{"formula": "tetragonal Co4Si", "sg": "#87", "case": "no spin", "xc": "RPA@PBEsol", "remark": "doubtful: it includes the strain energy of another functional's geometry", "ΔE vs. the FM-initialized calculation [meV per Co atom]": 127.6}
{"formula": "CsCl-type cobalt monosilicide", "sg": "#221", "case": "spins alternating (110) planes", "xc": "WC", "remark": "doubtful: it includes the strain energy of another functional's geometry", "ΔE vs. the FM-initialized calculation [meV per Co atom]": 8.26}